Simulation summary

compound & symmetry & functional & remark & result \\
\hline
Sr3LaFe2Ta2O12 & P1 & r2SCAN+U & - & second-order elastic constant C$_{24}$ -2.7 GPa; second-order elastic constant C$_{25}$ -9.1 GPa; second-order elastic constant C$_{26}$ -7.4 GPa; second-order elastic constant C$_{34}$ -13.3 GPa; second-order elastic constant C$_{35}$ 7.1 GPa; second-order elastic constant C$_{36}$ -8.3 GPa \\
C$_{14}$H$_{20}$Se$_{4}$ & P2$_{1}$/c, No. 14 & r2SCAN+rVV10 & - & 2p orbital population per C atom (occupied states) 3.2; 1s orbital population per H atom (occupied states) 0.7; VBM-referenced center of mass of the occupied H 1s partial DOS -5.72 eV; 4p orbital population per Se atom (occupied states) 4.0; VBM-referenced center of mass of the occupied Se 4p partial DOS -3.34 eV \\
Ir$_{3}$Mg$_{3}$Si$_{8}$ & F-43m, No. 216 & r2SCAN & - & wavelength of the dip in R(λ) 510 nm; dip reflectance 36 % \\
Nd5Mn2O12 & C2/m & HSE06 & 4f moments left out & magnitude of the largest Mn magnetic moment within atomic spheres 2.63 μB; magnitude of the largest O magnetic moment within atomic spheres 0.18 μB \\
Al$_{4}$Ir$_{2}$NiCa & R-3m, No. 166 & r2SCAN & - & formation energy -0.74 eV per atom \\
ordered ZnI$_{0.5}$Br$_{1.5}$ & Pmm2, No. 25 & HSE06 & - & theoretical bandgap energy 3.01 eV \\
ordered Rb$_{2.5}$Li$_{0.5}$Sb & P6$_{3}$/mmc, No. 194 & r2SCAN+rVV10 & - & atomic volume 44.7 Å³ per atom \\
LuAsSe & Pnma, No. 62 & r2SCAN & - & average atomic basin volume of lutetium from Bader analysis 14.1 Å³; average atomic basin volume of arsenic from Bader analysis 22.5 Å³; average atomic basin volume of selenium from Bader analysis 27.1 Å³ \\
CsK4Cu3F12 & Im-3 & r2SCAN & - & asymmetry parameter η of the Cu EFG tensor 0.07; magnitude of e²qQ/h at the Cu site 72.1 MHz; highest zero-field quadrupole resonance frequency of the Cu nuclei 36.1 MHz; electric field gradient V$_{zz}$ at F 13.1 ×10²¹ V/m²; asymmetry parameter η of the F EFG tensor 0.14 \\
CeLi$_{2}$N$_{2}$ & P-3m1, No. 164 & r2SCAN & - & average atomic basin volume of lithium from Bader analysis 3.3 Å³; average atomic basin volume of cerium from Bader analysis 16.6 Å³; average atomic basin volume of nitrogen from Bader analysis 18.5 Å³ \\
UCu$_{2}$KBr$_{8}$ & P-1, No. 2 & HSE06 & - & theoretical smallest direct gap 0.19 eV \\
Ga$_{3}$PtCa$_{2}$ & P6$_{3}$/mmc, No. 194 & r2SCAN & - & theoretical bandgap energy 0.00 eV \\
PuCaLi$_{2}$S$_{4}$ & I-4m2, No. 119 & r2SCAN & - & m* of holes parallel to the (001) plane 6.0 m_e; hole effective mass along c 2.7 m_e \\
Pd$_{6}$Ni$_{2}$Mo & C2/m, No. 12 & r2SCAN & - & average atomic basin volume of molybdenum from Bader analysis 13.3 Å³; average atomic basin volume of nickel from Bader analysis 11.5 Å³; average atomic basin volume of palladium from Bader analysis 15.0 Å³ \\
PtIr$_{2}$Rh & R3m, No. 160 & r2SCAN & - & G-modulus 162 GPa; E-modulus 416 GPa; negative ratio of transverse to axial strain 0.28; crystal density 19.7 g/cc; K 322 GPa; universal anisotropy factor A$_{U}$ 0.26 \\
Al$_{2}$Cu$_{2}$Ni$_{3}$ & C2/m, No. 12 & r2SCAN & - & second-order elastic constant C$_{46}$ 6.1 GPa \\